[r²SCAN+rVV10] BaSn2As2 (space group R-3m): volume = 29.2 Å³/atom
[r²SCAN] KNaTiF6 (space group P6_3/mmc): net magnetic moment = 0.00 μB/atom
[r²SCAN+U] NaCoTaO4 (space group P3): density = 6.50 g/cm³, energy above competing phases = 46 meV/atom
[r²SCAN+rVV10] Bi2FeTe5 (space group P2/m): formation energy = -0.14 eV/atom
[r²SCAN] Mg2HfGeO6 (space group P-1), no spin: formation energy = -2.86 eV/atom
[r²SCAN+rVV10] HoOCl (space group Pmmn): formation energy = -3.47 eV/atom; vs expt.: HoOCl (P4/nmm): formation enthalpy = -239.2 kcal/mol (298 K)
[r²SCAN] WFeSi (space group Cmcm): density = 12.06 g/cm³, cohesive energy = 6.03 eV/atom, states at Fermi level = 0.437 per eV per atom
[r²SCAN] ZnGa2GeN4 (space group Pc): formation energy = -0.49 eV/atom
[r²SCAN] Cu2Be2O5 (space group Pm): density = 4.46 g/cm³, energy above competing phases = 61 meV/atom, cohesive energy = 4.90 eV/atom, states at Fermi level = 0.08 per eV per atom
[r²SCAN+rVV10] TiMoCo2Si2 (space group I-42d): bulk modulus = 208 GPa
[r²SCAN+rVV10] Mo2Se5 (space group P1): density = 5.83 g/cm³, energy above competing phases = 27 meV/atom, cohesive energy = 4.26 eV/atom
[r²SCAN] RbBH4 (space group P4_2/nmc), (111) surface: surface energy = 0.19 J/m2